{"compound": "gas-phase ion-pair formation e⁻ + ZrCl(OMe) → ZrCl⁺ + OCH3⁻ + e⁻", "method": "B2GP-PLYP-D3(BJ)//ωB97X-D3(BJ)", "remark": "not checked against measurements; a ground state's spin is unsure", "thermochemical threshold energy at 0 K [eV]": 10.35}
{"compound": "SOCl2 adsorbed on bare monoclinic ZrO2(-111)", "system": "coverage 0.75 per nm², intact", "method": "rev-vdW-DF2//r²SCAN+rVV10", "remark": "not checked against measurements; at best metastable, as a reacted form is lower in r2SCAN+rVV10", "adsorption energy (negative if bound) [eV]": -1.01}
{"compound": "bare Mo(110)", "system": "reaction Mo(NtBu)2(NMe2)2 → Mo(NtBu)2(NMe2)* + NMe2* (Mo(NtBu)2(NMe2)2 = bis(tert-butylimido)bis(dimethylamido)molybdenum) at a full inhibitor layer of bis(dimethylamino)dimethylsilane (bound by SiMe2(NMe2)2 → SiC6H17N2* + ½ H2; 2.0 per nm²), 1.54 nm² cell", "method": "r²SCAN+rVV10", "remark": "an unconfirmed saddle; the inhibitors move aside, over an unknown barrier", "reacting Mo-N distance at the transition state (shorter of two) [Å]": 3.42, "reacting Mo-N distance at the transition state (longer of two) [Å]": 3.56}
{"compound": "the gas-phase dissociative ionization e⁻ + SnH2I → SnHI⁺ + H + 2 e⁻", "method": "PBE0-D3(BJ)//ωB97X-D3(BJ)", "remark": "not checked against measurements", "thermochemical threshold energy at 0 K [eV]": 10.20}
{"compound": "bare Rh(111)", "system": "N atom (bonded to 3 C, and to Rh of the surface) of intact adsorbed NMe3, coverage 1.01 per nm²", "method": "r²SCAN ΔSCF on r²SCAN+rVV10 geometries", "remark": "its lab check passed, but had no case like this", "core-level N 1s binding energy (from the Fermi level, calibrated to one measured line) [eV]": 400.11}
{"compound": "CH3CNCH3 on the Ru/Si-terminated CsCl-type RuSi(110) surface", "method": "r²SCAN+rVV10//rev-vdW-DF2", "remark": "the same calculation in rev-vdW-DF2 missed its lab check", "formation energy (against CH4(g), NH3(g) and H2(g)) [eV]": 2.97}
{"compound": "adsorbed MoO2Cl2 on tetragonal MoSi2(112) (Si termination, 12.1 O/nm² preadsorbed)", "system": "1.24 nm² cell", "method": "rev-vdW-DF2", "remark": "this method missed its lab check on clean surfaces; the surface itself rearranges; an adsorbed state may be short-lived; it may split as it lands; the layer has a lower arrangement that the search missed; may include a further rebuilding of the surface", "adsorption energy (negative if bound) [eV]": -1.37}
{"compound": "amorphous InGaZnO4 surface at a coverage of 6.9 OH per nm²", "system": "B atom (in B2H5; bonded to 4 H and B) of reacted B2H6 (split into B2H5 (on O) and H (on Ga)), coverage 0.86 per nm²", "method": "HSE06 ΔSCF on r²SCAN+rVV10 geometries", "remark": "not checked against measurements; one small patch, and a learned potential made the glass; the surface is metastable, as it has a lower form; other products may be lower", "core-level B 1s binding-energy shift (relative to B bonded to 4 H and B in gaseous B2H6) [eV]": -2.00}
{"compound": "Br2 adsorbate on the clean (110) surface of tungsten", "system": "coverage 0.88 per nm², reacted: split into 2 × Br (on W), 1 Br-Br bond opened", "method": "RPBE", "shortest bond from adsorbate Br to surface W [Å]": 2.67}
{"compound": "gas-phase reaction In(CH3)3 + HCOOH → In(HCOO)(CH3)2 + CH4", "method": "PBE0-D3(BJ)//ωB97X-D3(BJ)", "remark": "the same calculation in ωB97M-V missed its lab check on activation energies", "activation enthalpy at 298 K (from separated reactants, singlet path) [kJ/mol]": -34.8}
{"compound": "gas-phase ion-pair dissociation e⁻ + HfCl(OH)3 → Hf(OH)3⁺ + Cl⁻ + e⁻", "method": "B2GP-PLYP-D3(BJ)//ωB97X-D3(BJ)", "remark": "not checked against measurements", "thermochemical threshold energy at 0 K [eV]": 8.29}
{"compound": "gaseous HI", "system": "name: hydrogen iodide", "method": "PBE0-D3(BJ)//ωB97X-D3(BJ)", "remark": "not checked against measurements", "adiabatic ionization energy [eV]": 10.24, "adiabatic electron affinity (the anion is in loosely held pieces) [eV]": 0.26, "anion vertical detachment energy (the anion is in loosely held pieces) [eV]": 2.24}
{"compound": "Sc-doped wurtzite GaN with Sc on 8.33% of cation sites", "system": "(0001) film at -3% biaxial strain, one quasi-random Ga44Sc4N48 cell", "method": "r²SCAN", "remark": "not checked against measurements", "lattice constant a [Å]": 3.116, "lattice constant c [Å]": 5.292}
{"compound": "wurtzite GaN with Sc on 50% of the cation sites", "system": "(0001) film at +1% biaxial strain, one quasi-random Ga24Sc24N48 cell", "method": "LDA", "remark": "not checked against measurements", "static permittivity perpendicular to c (at fixed strain)": 11.73, "static permittivity along c (at fixed strain)": 18.52}
{"compound": "heavily doped Ge (Fd-3m) with In substituting for 0.781% of the host atoms (3.4×10²⁰ cm⁻³)", "system": "periodic array of neutral dopants, at the undoped r2SCAN lattice, no spin-orbit coupling, conduction band edge taken at L", "method": "r²SCAN", "remark": "not checked against measurements", "band velocity relative to the undoped band's (corrected for the array's band folding, at the Fermi surface)": 0.98, "spectral weight kept by the unfolded band (at the Fermi surface) [%]": 90, "share of the band on In (at the Fermi surface) [%]": 3.1, "share of the band on the replaced atom before doping (at the Fermi surface) [%]": 0.8}
{"compound": "regular O atom near the a-HfO2/a-In2O3 interface", "system": "0.5 Å into the amorphous In2O3 from interface 2, total charge +1, reaction: O-H → H on another O, sought towards the channel's middle", "method": "r²SCAN", "remark": "one path at one site in one model; the products have a lower arrangement; not checked against measurements", "reverse barrier [eV]": 0.13, "reaction energy (final less initial state) [eV]": 0.26}
{"compound": "Al1 N1", "system": "C_{N} defect, charge +1, spin 1, about C1 symmetry, nucleus: N with 4 Al at 1.85 to 1.92 Å, 3.14 Å from the atom with the most spin, mean of 2 alike", "method": "HSE06", "principal ¹⁴N hyperfine value (smallest in size) [MHz]": 0.31, "principal ¹⁴N hyperfine value (middle in size) [MHz]": 0.35, "principal ¹⁴N hyperfine value (largest in size) [MHz]": 4.95, "core-polarization part of the isotropic ¹⁴N hyperfine coupling [MHz]": -1.41}
{"compound": "gas-phase reaction WF6 + Si(OH)(OSiH3)3 → W(OSi(OSiH3)3)F5 + HF", "system": "second reactant: a molecular model of a lone silanol; surface modeled: silica", "method": "PW6B95-D3(BJ)//ωB97X-D3(BJ)", "remark": "not checked against measurements", "reaction enthalpy at 298 K [kJ/mol]": -23.6}
{"compound": "monoclinic HfO2", "space_group": "P2_1/c", "system": "C_{O}–H_{i} center, charge 0, spin 1/2, on the O site with 3 Hf at a mean 2.08 Å, about C1 symmetry, nucleus: O with 3 Hf at 2.05 to 2.13 Å, 2.86 Å from the atom with the most spin", "method": "r²SCAN on HSE06 geometries", "remark": "this charge is never the stable one; in a test radical the isotropic part was over 25% off the all-electron value", "isotropic ¹⁷O hyperfine coupling a [MHz]": -14.1, "axial ¹⁷O hyperfine coupling b (A∥ = a + 2b) [MHz]": -5.43}
{"compound": "AlCl4(ads) → AlCl3(ads) + Cl(ads) on Al-terminated γ-TiAl(110)", "method": "r²SCAN+rVV10//rev-vdW-DF2", "remark": "the same calculation in rev-vdW-DF2 missed its lab check; the slab's lower magnetic state isn't used", "activation barrier from the adsorbed reactant [eV]": 0.03}
{"compound": "formation of cyclo[CH2CH2CHCHCH]* and H* from cyclo[CH2CH2CH2CHCH]* on the NiAl(110) facet with Al/Ni termination", "method": "harmonic transition-state theory on RPBE//rev-vdW-DF2", "log10 of the backward rate constant in s⁻¹ (300 °C, per site at unit coverages)": 8.6, "log10 of the reaction probability per collision from the gas (300 °C)": -18.1}
{"compound": "gas-phase dissociative ionization e⁻ + InMe(NH2) → InMe + NH2⁺ + 2 e⁻", "method": "B2GP-PLYP-D3(BJ)//ωB97X-D3(BJ)", "remark": "not checked against measurements", "thermochemical threshold energy at 0 K [eV]": 12.66}
{"compound": "C substituting for Si at the (011) twin boundary in C54 TiSi2", "system": "0.88 solute atoms per nm², with a the shortest axis and c the longest", "method": "r²SCAN + Landauer transport", "remark": "this method missed its lab check on pure metals' clean boundaries", "specific resistance added to the clean boundary's [fΩ m²]": 0.042, "specific resistance [fΩ m²]": 0.866, "mean electron reflection probability [%]": 34.6, "Landauer conductance per area [×10¹⁵ S/m²]": 0.3998}
{"compound": "gas-phase reaction HfCpCl3 + Si(OCH3)(OSiH3)3 → Hf(CH3O)CpCl2 + SiCl(OSiH3)3", "system": "second reactant: a molecular model of a methoxy group; surface modeled: silica", "method": "transition-state theory with Eckart tunneling on ωB97M-V//ωB97X-D3(BJ)", "remark": "not checked against measurements; another of the model's groups binds in the highest saddle, which may lie too low", "log10 of the reaction probability per collision (100 °C, high-pressure limit)": -14.7, "log10 of the reaction probability per collision (200 °C, high-pressure limit)": -13.6, "log10 of the reaction probability per collision (300 °C, high-pressure limit)": -12.8, "log10 of the reaction probability per collision (400 °C, high-pressure limit)": -12.2}
{"compound": "high-pressure orthorhombic WO2", "method": "rev-vdW-DF2", "remark": "not checked against measurements", "energy of formation [eV/atom]": -2.08, "experiment": "WO2 (P21/c): formation enthalpy = -589.9 kJ/mol, or -2.038 eV/atom (298 K)"}
{"compound": "HF2⁻ attack on SiH3-H in water leading to Si–H cleavage", "system": "3 further explicit waters, etchant at 1 mol/L, associative path", "method": "B3LYP-D4/C-PCM", "remark": "this method missed its lab check", "Gibbs energy rise at 25 °C (between the two points that set ωB97M-V's barrier) [kJ/mol]": 76.0}
{"compound": "CH3CH(CH3)OH* → CH3CH(CH3)O* + H* on N/Ti-terminated TiN(100)", "method": "harmonic transition-state theory on RPBE//rev-vdW-DF2", "log10 of the forward rate constant in s⁻¹ (200 °C)": 9.0, "log10 of the forward rate constant in s⁻¹ (300 °C)": 9.6, "log10 of the forward rate constant in s⁻¹ (400 °C)": 10.1, "log10 of the backward rate constant in s⁻¹ (300 °C, per site at unit coverages)": 6.1, "log10 of the reaction probability per collision from the gas (300 °C)": -6.9}
{"compound": "melt-quenched TaN film of about 10 Å thickness between two fcc Al(111) crystals", "system": "the lowest in energy of 3 small samples, listed from the bottom up, close-packed rows parallel, the two leads twinned", "method": "PBEsol", "remark": "the same calculation in r2SCAN missed its lab check; a learned potential made the glass; the film is partly ordered; the parted faces rebuild", "relaxed work of separation (at the weakest rigid cut) [J/m²]": 1.64}
{"compound": "gas-phase DEA channel Mo(CO)3(NH3) + e⁻ → Mo(CO)3⁻ + NH3", "method": "ωB97M-V//ωB97X-D3(BJ)", "remark": "not checked against measurements", "thermochemical threshold energy at 0 K [eV]": 0.17}
{"compound": "gaseous B(allyl)Cl2", "system": "name: (allyl)dichloroborane", "method": "ωB97M-V without VV10//ωB97X-D3(BJ)", "remark": "not checked against measurements", "mean static electronic polarizability [Å³]": 11.8}
{"compound": "O vacancy with 2 La occupying the place of 2 neighboring Hf in the interfacial region of amorphous HfO2 on amorphous InGaZnO4", "system": "0.0 Å into the amorphous HfO2 from interface 1", "method": "HISS", "remark": "one site in one model; shallow levels aren't counted; includes a wider rearrangement of the stack", "stable charge across the gap of amorphous InGaZnO4 [e]": 0.00}
{"compound": "Si0.5Ge0.5(100) with Si–OH and Ge–H on every dimer, alternating between the two sides of the row", "system": "etch step (*Ge)(*GeH)(*Si)Si(OH) + HF(g) → (*Ge)(*GeH)SiF(OH) + *SiH (HF breaking the Si-Si back bond), at the Si that starts bonded to O at 1.66, Si at 2.36, Ge at 2.40 and Ge at 2.47 Å, whose 2.36 Å bond breaks, 1.22 nm² cell", "method": "HSE06-D3(BJ)//r²SCAN+rVV10 with a ωB97M-V cluster correction", "remark": "r2SCAN+rVV10 missed its lab check on barriers; one random arrangement of the alloy", "activation barrier (from the adsorbed state) [eV]": 1.95, "transition-state energy (relative to the separated reactants) [eV]": 1.27, "reverse barrier [eV]": 2.34}